First-principles data

MS0 run on rhombohedral In4GaN2Sb3 [R3m] (remark: doubtful) finished: density of states within about 0.2 eV of the Fermi level = 0.197 states/eV per atom
v2-sregTM run on orthorhombic Ca2RhNiZn [Imm2], at p = 9 GPa finished: density of states within about 0.2 eV of the Fermi level = 0.410 states/eV per atom
mBEEF run on HfCoGe2 [P4/nmm], +4.5% biaxial strain in the (110) plane, other dimensions held finished: density of states within about 0.2 eV of the Fermi level = 0.441 states/eV per atom
LDA (VWN) run on 2H-TaSe2 [P63/mmc], +1.6% uniaxial strain along [1-100] finished: density of states within about 0.2 eV of the Fermi level = 0.842 states/eV per atom
hybrid DFT (HSE06) run on rhombohedral Hf2GaC [R-3m] finished: density of states within about 0.2 eV of the Fermi level = 0.230 states/eV per atom, mean Fermi velocity = 6.624 10⁵ m/s
DFT (r2SCAN) run on AuCd-type NbPt finished: density of states within about 0.2 eV of the Fermi level = 0.823 states/eV per atom, mean Fermi velocity = 4.228 10⁵ m/s, Drude plasma energy (mean over directions) = 5.793 eV, resistivity times mean free path, ρλ (mean over directions) = 8.596 10⁻¹⁶ Ω m²
DFT-PBEsol run on monoclinic Ti2Mo2C3 [C2/m] finished: density of states within about 0.2 eV of the Fermi level = 0.367 states/eV per atom, shear modulus (Hill average) = 163.3 GPa, Young's modulus (Hill average) = 400.8 GPa, Poisson's ratio (Hill average) = 0.227, longitudinal speed of sound in a polycrystal = 8.168 km/s, transverse speed of sound in a polycrystal = 4.855 km/s
DFT-PBEsol run on orthorhombic TaZrMo2P4 [Pmm2] finished: density of states within about 0.2 eV of the Fermi level = 0.355 states/eV per atom, shear modulus (Hill average) = 124.6 GPa, Young's modulus (Hill average) = 309.6 GPa, Poisson's ratio (Hill average) = 0.243, longitudinal speed of sound in a polycrystal = 6.791 km/s, transverse speed of sound in a polycrystal = 3.959 km/s
HISS+SOC run on cubic CdAu2Sn [Fm-3m] finished: density of states within about 0.2 eV of the Fermi level = 0.392 states/eV per atom, mean Fermi velocity = 11.47 10⁵ m/s
DFT-PBEsol run on tetragonal HfTi2AlB [P4/mmm], cell parameters taken from HfTi2InB finished: density of states within about 0.2 eV of the Fermi level = 0.602 states/eV per atom
MVS run on monoclinic BaPd2Sn2 [C2/m] finished: density of states within about 0.2 eV of the Fermi level = 0.533 states/eV per atom
DFT (LDA) run on trigonal Cu2ZrP2 [P-3m1] finished: density of states within about 0.2 eV of the Fermi level = 0.143 states/eV per atom